Computed values

1. Cu2O [Pn-3m], -3% uniaxial strain along [111]: DFT-PBEsol strain-induced change in total energy 0.617 meV/atom, uniaxial stress (tension positive) -0.526 GPa
2. Pd6GeSi2 [P-6], +3% biaxial strain in the (0001) plane: MACE-MPA-0 (machine-learned potential) strain-induced change in total energy 8.578 meV/atom, direction-averaged in-plane stress σip (positive for tension) 2.827 GPa
3. GeTiO4 [P-421m], +1.6% biaxial strain in the (001) plane: PET-OMAD-S (machine-learned potential) strain-induced change in total energy 5.139 meV/atom, direction-averaged in-plane stress σip (positive for tension) 5.051 GPa
4. zinc-blende BP [F-43m], -3% uniaxial strain along [110], other dimensions held: GFN1-xTB (tight binding) strain-induced change in total energy 12.72 meV/atom, uniaxial stress (tension positive) -11.72 GPa
5. Li2TaNbO6 [R-3], +3% uniaxial strain along [11-20]: DFT-PBE strain-induced change in total energy 6.100 meV/atom, uniaxial stress (tension positive) 6.335 GPa
6. Y2HfGeO7 [Cm], +0.8% uniaxial strain along [010]: DFT-PBE strain-induced change in total energy 0.189 meV/atom, uniaxial stress (tension positive) 0.507 GPa
7. InGaPAs [R3m], -0.5% biaxial strain in the (0001) plane: DFT-PBE strain-induced change in total energy 0.578 meV/atom, direction-averaged in-plane stress σip (positive for tension) -0.674 GPa
8. h-BN, +1.5% uniaxial strain along [1-100]: GFN1-xTB (tight binding) strain-induced change in total energy 4.894 meV/atom, uniaxial stress (tension positive) 11.32 GPa
9. HfZrO4 [P-4m2], +3% biaxial strain in the (001) plane, other dimensions held: DFT-PBE strain-induced change in total energy 33.29 meV/atom, direction-averaged in-plane stress σip (positive for tension) 15.12 GPa
10. Si2N2O [Cmc21], +1% uniaxial strain along [010]: DFT-PBE strain-induced change in total energy 0.769 meV/atom, uniaxial stress (tension positive) 2.209 GPa
11. HfZrTi2O8 [Pm], +4.5% shear strain between [100] and [010]: DFT-PBE strain-induced change in total energy 2.331 meV/atom, stress in shear 0.872 GPa
12. BaSr2Nb3O9 [P4/mmm], -2.25% biaxial strain in the (001) plane: PET-MAD-S 1.6 (machine-learned potential) strain-induced change in total energy 17.67 meV/atom, direction-averaged in-plane stress σip (positive for tension) -9.927 GPa
13. Na2CO3 [C2/m], -1.2% biaxial strain in the (001) plane: DFT (LDA) strain-induced change in total energy 1.344 meV/atom, direction-averaged in-plane stress σip (positive for tension) -1.708 GPa
14. AgCu7O4 [C2/m], +4.5% biaxial strain in the (001) plane, other dimensions held: DFT-PBEsol strain-induced change in total energy 32.58 meV/atom, direction-averaged in-plane stress σip (positive for tension) 8.069 GPa
15. GaTe, nanosheet, -1% biaxial strain in its plane: SevenNet-0+D3(BJ) (machine-learned potential) strain-induced change in total energy 1.535 meV/atom, average in-plane stress (tensile positive) -0.687 N/m
16. Li7TaO6 [R3], +3% uniaxial strain along [0001]: PET-MAD-S 1.6 (machine-learned potential) strain-induced change in total energy 3.790 meV/atom, uniaxial stress (tension positive) 4.401 GPa
17. AlSc2N3 [Immm], +1% uniaxial strain along [001]: PET-MAD-S 1.6 (machine-learned potential) strain-induced change in total energy 1.432 meV/atom, uniaxial stress (tension positive) 4.349 GPa
18. CdZnSSe [Pmm2], +2.25% biaxial strain in the (100) plane: DFT-PBEsol strain-induced change in total energy 7.648 meV/atom, direction-averaged in-plane stress σip (positive for tension) 2.422 GPa
19. InGaSb2 [P3m1], -3% uniaxial strain along [11-20], other dimensions held: DFT-PBEsol strain-induced change in total energy 7.415 meV/atom, uniaxial stress (tension positive) -2.551 GPa
20. Ba2HfZrO6 [Fm-3m], +3% uniaxial strain along [110]: PET-OMAD-S+D3(BJ) (machine-learned potential) strain-induced change in total energy 9.205 meV/atom, uniaxial stress (tension positive) 6.881 GPa
21. YZnGaO4 [R3m], -1.6% biaxial strain in the (10-10) plane: SevenNet-0 (machine-learned potential) strain-induced change in total energy 3.991 meV/atom, direction-averaged in-plane stress σip (positive for tension) -3.136 GPa
22. RuPtGeSi [P21], -1.5% biaxial strain in the (010) plane: DFT-PBE strain-induced change in total energy 4.759 meV/atom, direction-averaged in-plane stress σip (positive for tension) -3.505 GPa
23. ZrTi2N3 [P-3m1], -3% biaxial strain in the (10-10) plane: PET-OMat-S (machine-learned potential) strain-induced change in total energy 29.72 meV/atom, direction-averaged in-plane stress σip (positive for tension) -15.94 GPa
24. KHgSb [P63/mmc], -4.5% uniaxial strain along [1-100]: DFT-PBEsol strain-induced change in total energy 11.61 meV/atom, uniaxial stress (tension positive) -2.586 GPa
25. cubic SrTiO3 [Pm-3m], -2% biaxial strain in the (111) plane: DFT (LDA) strain-induced change in total energy 12.08 meV/atom, direction-averaged in-plane stress σip (positive for tension) -8.430 GPa
26. 2H-AlN, +0.75% uniaxial strain along [11-20]: DFT-PBEsol strain-induced change in total energy 0.550 meV/atom, uniaxial stress (tension positive) 2.332 GPa
27. Si2As3PO14 [P1], -1% biaxial strain in the (001) plane: PET-OMAD-S (machine-learned potential) strain-induced change in total energy 1.993 meV/atom, direction-averaged in-plane stress σip (positive for tension) -3.043 GPa
28. Mg2SO [P4/mmm], +0.5% biaxial strain in the (001) plane: DFT-PBE strain-induced change in total energy 0.391 meV/atom, direction-averaged in-plane stress σip (positive for tension) 0.969 GPa
29. LiIrAu [Imma], -2.4% uniaxial strain along [100]: PET-OMat-S (machine-learned potential) strain-induced change in total energy 9.841 meV/atom, uniaxial stress (tension positive) -7.718 GPa
30. MgZnO2 [P-4m2], +1.5% biaxial strain in the (001) plane, other dimensions held: DFT-r2SCAN strain-induced change in total energy 4.719 meV/atom, direction-averaged in-plane stress σip (positive for tension) 4.136 GPa
31. YAg4In [F-43m], -1.5% biaxial strain in the (001) plane: PET-MAD-S 1.6 (machine-learned potential) strain-induced change in total energy 3.243 meV/atom, direction-averaged in-plane stress σip (positive for tension) -1.759 GPa
32. RbVMnO6 [Imma], +2.25% biaxial strain in the (100) plane: SevenNet-0 (machine-learned potential) strain-induced change in total energy 6.124 meV/atom, direction-averaged in-plane stress σip (positive for tension) 3.105 GPa